h-BN, (C$_{B}$–C$_{N}$) defect complex, experimental lattice parameters, charge state +1, S = 1/2, approximately C_2v symmetry; HSE06 hybrid DFT; net spin on all the B atoms: 0.03 electrons; net spin on all the C atoms: 0.56 electrons; net spin on all the N atoms: 0.41 electrons
alpha-quartz SiO$_2$, (B$_{Si}$–S$_{O}$) defect complex, q = +2, S = 1/2, approximately C1 symmetry; PBEsol on HSE06 geometries; net spin on all the B atoms: 0.00 electrons; net spin on all the O atoms: 0.32 electrons; net spin on all the S atoms: 0.67 electrons; net spin on all the Si atoms: 0.01 electrons